* hexagonal WSi2 in P6222, +0.5% uniaxial strain along [1-100]: r2SCAN frequency of the lowest Γ-point optical mode (negative values denote imaginary frequencies) 160.9 cm⁻¹
* AuLa$_5$S$_8$ in I$\bar{4}$, tetragonal: PET-OMat-S+D3(BJ) (machine-learned potential) frequency of the lowest Γ-point optical mode (negative values denote imaginary frequencies) -43.22 cm⁻¹
* K2HfTeO6 in Fm-3m, -1.2% uniaxial strain along [001]: PBEsol frequency of the lowest Γ-point optical mode (negative values denote imaginary frequencies) 119.7 cm⁻¹, average high-frequency dielectric constant 4.220, isotropically averaged refractive index n(λ → ∞) 2.054, optical birefringence (extraordinary minus ordinary) -0.006
* Nb3CuAu2Zn6 in Cmmm, -3.6% uniaxial strain along [010], other dimensions held: CHGNet 0.3.0 (machine-learned potential) frequency of the lowest Γ-point optical mode (negative values denote imaginary frequencies) 42.68 cm⁻¹
* Au$_4$BC in P4/mmm, tetragonal: r2SCAN frequency of the lowest Γ-point optical mode (negative values denote imaginary frequencies) -216.7 cm⁻¹
* MgN$_2$Rh$_2$Zn in P4/mmm, tetragonal: SG4 frequency of the lowest Γ-point optical mode (negative values denote imaginary frequencies) 21.30 cm⁻¹
* CK in Immm, orthorhombic: PBEsol frequency of the lowest Γ-point optical mode (negative values denote imaginary frequencies) 113.6 cm⁻¹
* zinc blende GeSi, ε_[001] = +2.4%, uniaxial: PBEsol frequency of the lowest Γ-point optical mode (negative values denote imaginary frequencies) 403.8 cm⁻¹
* In$_2$N$_4$ScY in R$\bar{3}$m, rhombohedral: MACE-MPA-0 (machine-learned potential) frequency of the lowest Γ-point optical mode (negative values denote imaginary frequencies) 67.40 cm⁻¹
* C49 Si$_2$Zr, external pressure of 6 GPa: HSE06 frequency of the lowest Γ-point optical mode (negative values denote imaginary frequencies) 171.2 cm⁻¹
* CoGeIrTi in I$\bar{4}$m2, tetragonal: r2SCAN frequency of the lowest Γ-point optical mode (negative values denote imaginary frequencies) 120.3 cm⁻¹
* As$_2$Cr$_3$O$_2$Sr$_2$ in I$\bar{4}$m2, tetragonal, external pressure of 4 GPa: r2SCAN frequency of the lowest Γ-point optical mode (negative values denote imaginary frequencies) 94.05 cm⁻¹
* NbNiRh in P6$_3$/mmc, hexagonal: PET-OMat-S (machine-learned potential) frequency of the lowest Γ-point optical mode (negative values denote imaginary frequencies) 94.78 cm⁻¹
* AsLi$_2$Na in Fm$\bar{3}$m, cubic: PET-OMat-S (machine-learned potential) frequency of the lowest Γ-point optical mode (negative values denote imaginary frequencies) 145.8 cm⁻¹
* CaGa$_2$S$_4$ in Cccm, orthorhombic: PBEsol frequency of the lowest Γ-point optical mode (negative values denote imaginary frequencies) 60.51 cm⁻¹, direction-averaged lattice contribution to the thermal conductivity at room temperature 3.188 W/(m K), average lattice thermal conductivity of the isotopically pure crystal at room temperature 3.217 W/(m K)
* Ag$_2$F$_4$Zn in I$\bar{4}$, tetragonal: HISS+SOC frequency of the lowest Γ-point optical mode (negative values denote imaginary frequencies) 34.67 cm⁻¹
* chalcopyrite CuBSe2 in I-42d: r2SCAN frequency of the lowest Γ-point optical mode (negative values denote imaginary frequencies) 78.01 cm⁻¹, average high-frequency dielectric constant 8.840, isotropically averaged refractive index n(λ → ∞) 2.973
* tetradymite-type Sb$_2$SeTe$_2$ in R$\bar{3}$m, rhombohedral, +4.5% [1$\bar{1}$00]/[0001] shear strain: LDA frequency of the lowest Γ-point optical mode (negative values denote imaginary frequencies) 46.58 cm⁻¹
* Hf5Co in P4/mmm: PBEsol frequency of the lowest Γ-point optical mode (negative values denote imaginary frequencies) 48.16 cm⁻¹
* Al$_4$As$_4$InSb in R3m, rhombohedral: PET-OMat-S (machine-learned potential) frequency of the lowest Γ-point optical mode (negative values denote imaginary frequencies) 35.02 cm⁻¹
* Mg2LiAlSe4 in Cm: MACE-MPA-0 (machine-learned potential) frequency of the lowest Γ-point optical mode (negative values denote imaginary frequencies) 51.10 cm⁻¹
* Al$_4$N$_5$Sc in I$\bar{4}$m2, tetragonal: PBEsol frequency of the lowest Γ-point optical mode (negative values denote imaginary frequencies) 142.8 cm⁻¹, direction-averaged lattice contribution to the thermal conductivity at room temperature 94.68 W/(m K), basal-plane (⊥ c) lattice thermal conductivity at room temperature 121.2 W/(m K), average lattice thermal conductivity of the isotopically pure crystal at room temperature 94.77 W/(m K)
* Ga$_2$Ge$_2$O$_7$ in C2/m, monoclinic: SevenNet-l3i5 (machine-learned potential) frequency of the lowest Γ-point optical mode (negative values denote imaginary frequencies) -64.52 cm⁻¹
* LuAl in Pm-3m, -1.6% uniaxial strain along [001]: HSE06 frequency of the lowest Γ-point optical mode (negative values denote imaginary frequencies) 234.2 cm⁻¹